compound & functional & remark & result \\
\hline
CuPd(110) on HfO2(210) (polar orthorhombic hafnia structure) & r²SCAN+rVV10 & this method failed a lab check: a work of adhesion's change between two substrates & work of separation (WoS) 1.42 J/m2; adhesion work (no more than twice the surface energy of the metal) 1.42 J/m2; wetting angle 106 deg \\
NaCl-type HgPo(100) covered by α-Al(100) & r²SCAN+rVV10 & - & work of interfacial separation 1.09 J/m2; minimum atom–atom distance between film and substrate 2.71 Å; contact potential difference -0.486 eV \\
hexagonal BN(0001) covered by cubic GaP(110) & r²SCAN+rVV10 & - & work of interfacial separation 0.257 J/m2; minimum atom–atom distance between film and substrate 3.43 Å; interfacial dipole 0.196 eV \\
antiferroelectric PbZrO₃(100) covered by orthorhombic Sc₂Te₃(001) & r²SCAN+rVV10 & - & work of interfacial separation 0.535 J/m2; minimum atom–atom distance between film and substrate 1.95 Å; interfacial dipole 0.528 eV \\
cubic AgBr(100) covered by cubic PbS(100) & r²SCAN+rVV10 & - & work of interfacial separation 0.743 J/m2; minimum atom–atom distance between film and substrate 2.64 Å; interfacial dipole -1.09 eV \\
rhombohedral BaGeF₆(112̄0) covered by rhombohedral SrSn₂As₂(0001) & r²SCAN+rVV10 & this method failed a lab check: work of separation & work of interfacial separation 0.203 J/m2 \\
orthorhombic Rb₂PtS₂(011) covered by B1 LiF(100) & r²SCAN+rVV10 & - & work of interfacial separation 0.308 J/m2; minimum atom–atom distance between film and substrate 2.83 Å; interfacial dipole 0.310 eV \\
rhombohedral RbErS₂(101̄4) covered by cubic SrF₂(110), coincidence cell 2 & r²SCAN+rVV10 & - & work of interfacial separation 0.778 J/m2; minimum atom–atom distance between film and substrate 2.28 Å; interfacial dipole -1.16 eV \\
R-3m PdCoO2(01-12) on Im-3m V(110) & r²SCAN+rVV10 & - & work of interfacial separation 4.31 J/m2; minimum atom–atom distance between film and substrate 1.83 Å; contact potential difference 0.194 eV \\
cubic CaO(100) covered by tetragonal Pt₂Si(112), coincidence cell 2 & r²SCAN+rVV10 & this method failed a lab check: work of separation & work of interfacial separation 1.20 J/m2 \\
orthorhombic Pb₃O₄(100) covered by InSe(0001) [P6₃/mmc], coincidence cell 2 & r²SCAN+rVV10 & - & work of interfacial separation 0.272 J/m2; minimum atom–atom distance between film and substrate 3.03 Å; interfacial dipole 0.00511 eV \\
rhombohedral SrCN₂(112̄0) covered by cubic Xe(110), coincidence cell 2 & r²SCAN+rVV10 & - & work of interfacial separation 0.148 J/m2; minimum atom–atom distance between film and substrate 3.54 Å; interfacial dipole -0.126 eV \\
face-centered cubic Pd(100) covered by α-Ta(110), coincidence cell 4 & r²SCAN+rVV10 & - & work of interfacial separation 5.96 J/m2; minimum atom–atom distance between film and substrate 2.58 Å; contact potential difference -0.196 eV \\
monoclinic Cu₆Sn₅(110) covered by fcc Cu(111) & r²SCAN+rVV10 & - & work of interfacial separation 2.29 J/m2; minimum atom–atom distance between film and substrate 2.31 Å; contact potential difference 0.523 eV \\
tetragonal BaSrTi₂O₆(100) [perovskite (110)] covered by cubic K₂Se(110) & r²SCAN+rVV10 & - & work of interfacial separation 0.589 J/m2; minimum atom–atom distance between film and substrate 2.65 Å; interfacial dipole -0.997 eV \\
Im-3m Ta(110) on 4H SiC(10-10) & r²SCAN+rVV10 & this method failed a lab check: work of separation & work of interfacial separation 3.98 J/m2 \\
cubic antiperovskite Sr₃BiN(110) covered by rhombohedral LaAlO₃(112̄0) & r²SCAN+rVV10 & - & work of interfacial separation 0.786 J/m2; minimum atom–atom distance between film and substrate 2.46 Å; interfacial dipole 0.808 eV \\
cubic BaTe(100) covered by cubic KCl(100) & r²SCAN+rVV10 & - & work of interfacial separation 0.246 J/m2; minimum atom–atom distance between film and substrate 3.41 Å; interfacial dipole -0.523 eV \\
cubic GeTe(110) covered by t-ZrO₂(100), coincidence cell 2 & r²SCAN+rVV10 & - & work of interfacial separation 0.765 J/m2; minimum atom–atom distance between film and substrate 1.88 Å; interfacial dipole -1.57 eV \\
Ce(001) on an YF₃(010) substrate & r²SCAN+rVV10 & this method failed a lab check: a work of adhesion's change between two substrates & work of separation (WoS) 0.600 J/m2; adhesion work (no more than twice the surface energy of the metal) 0.602 J/m2; wetting angle 126 deg \\
rhombohedral Al₄C₃(0001) covered by rhombohedral YOF(0001) & r²SCAN+rVV10 & - & work of interfacial separation 0.454 J/m2; minimum atom–atom distance between film and substrate 1.93 Å; interfacial dipole -0.766 eV \\
tetragonal PbTiO₃(100) covered by t-ZrO₂(001) & r²SCAN+rVV10 & - & work of interfacial separation 1.41 J/m2; minimum atom–atom distance between film and substrate 1.92 Å; interfacial dipole 0.806 eV \\
spinel MgSc₂S₄(100) covered by cubic NaCl(100) & r²SCAN+rVV10 & - & work of interfacial separation 0.296 J/m2; minimum atom–atom distance between film and substrate 2.60 Å; interfacial dipole -1.67 eV \\
rhombohedral Bi₂Se₃(0001) covered by cubic NaBr(100) & r²SCAN+rVV10 & - & work of interfacial separation 0.192 J/m2; minimum atom–atom distance between film and substrate 3.41 Å; interfacial dipole -0.0458 eV \\
tetragonal Dy₂O₂Te(103) covered by face-centered cubic Pt(110) & r²SCAN+rVV10 & this method failed a lab check: work of separation & work of interfacial separation 2.21 J/m2 \\
P-3m1 SnS2(0001) on R-3m B6O(0001) & r²SCAN+rVV10 & - & work of interfacial separation 1.72 J/m2; minimum atom–atom distance between film and substrate 1.83 Å; interfacial dipole 0.763 eV \\
Fd-3m PrPt2(111) on P-3m1 BaMg2Sb2(0001) & r²SCAN+rVV10 & this method failed a lab check: work of separation & work of interfacial separation 2.05 J/m2 \\
Fm-3m PtIn2(111) on I4/mmm Bi2O2Se(101) & r²SCAN+rVV10 & this method failed a lab check: work of separation & work of interfacial separation 0.733 J/m2 \\
tetragonal ZnGa₂S₄(100) covered by face-centered cubic Au(111) & r²SCAN+rVV10 & this method failed a lab check: work of separation & work of interfacial separation 0.616 J/m2 \\
orthorhombic ZrGeTe₄(010) covered by hexagonal PbI₂(0001) [4H polytype] & r²SCAN+rVV10 & - & work of interfacial separation 0.155 J/m2; minimum atom–atom distance between film and substrate 3.77 Å; interfacial dipole -0.0223 eV \\
I23 Bi12SiO20(100) on Fm-3m KBr(100) & r²SCAN+rVV10 & - & work of interfacial separation 0.394 J/m2; minimum atom–atom distance between film and substrate 2.57 Å; interfacial dipole 0.143 eV \\
F-43m CdS(100) on Pca21 PtGeSe(010) & r²SCAN+rVV10 & - & work of interfacial separation 0.686 J/m2; minimum atom–atom distance between film and substrate 2.83 Å; interfacial dipole -0.507 eV \\